The (010) facet of Zr₂CoNi [P2₁/m] (slab thickness = 6.0 Å) was studied in DFT (LDA), where its electronic density of states near the Fermi level (within about 0.2 eV) equals 0.831 states/eV per atom.

Within DFT-HSE06, the (10-10) facet of Li₂IrSi₃ [P6₃/mmc] (slab thickness = 12.9 Å) is found to have an electronic density of states near the Fermi level (within about 0.2 eV) of 0.173 states/eV per atom.

The (100) surface of HfZrTi2As2 [I4mm] (3.7 Å film) was studied in r²SCAN+SOC, where its electronic density of states near the Fermi level (within about 0.2 eV) equals 1.295 states/eV per atom.

Within DFT-PBEsol, the (101) facet of Pd₃ZnIn₂ [P4/mmm] (slab thickness = 12.0 Å) is found to have an electronic density of states near the Fermi level (within about 0.2 eV) of 0.385 states/eV per atom.